Computed values

crystal & symmetry & system & functional & lowest optical phonon at Γ (negative if imaginary) by r2SCAN+U [cm⁻¹] & highest phonon at Γ without the LO shift by r2SCAN+U [cm⁻¹] & lowest phonon among the waves that double the cell (negative if imaginary) by r2SCAN+U [cm⁻¹] & most imaginary phonon (negative, or 0 if there is none) by r2SCAN+U [cm⁻¹] & top of the phonon spectrum by r2SCAN+U [cm⁻¹] & mean phonon frequency by r2SCAN+U [cm⁻¹] \\
\hline
triclinic NiV2O6 & - & - & harmonic phonons (r2SCAN+U, with PBEsol+U's Born charges) & 112 & 1004 & 64 & 0 & 1033 & 413 \\
SnVO4 & Cmmm & - & harmonic phonons (r2SCAN+U, with PBEsol+U's Born charges) & 108 & 789 & 78 & 0 & 809 & 393 \\
NaGdCu6O8 & Pm-3, No. 200 & element: Cu & harmonic phonons (r2SCAN+U, with PBEsol+U's Born charges) & 143 & 567 & 50 & 0 & 583 & 317 \\
popovite (Cu5O2(AsO4)2) & - & - & harmonic phonons (r2SCAN+U, with PBEsol+U's Born charges) & 69 & 907 & 10 & 0 & 938 & 371 \\